Calculated properties

HSE06 gives an O vacancy near the interface of monoclinic HfO₂(001) on amorphous SiO₂ (1.7 Å into the monoclinic HfO2 from interface 2, at a site bonded to 3 Hf) (remark: one site in one model; a metastable level; this method missed its lab check; includes rebonding) a vertical level above valence band of monoclinic HfO2 (charge -2 to -1) of 4.29 eV, a relaxation energy after the vertical transition (charge -2 to -1) of 1.25 eV and a mass-weighted displacement ΔQ between the charge states (-1/-2) of 11.3 amu^½ Å.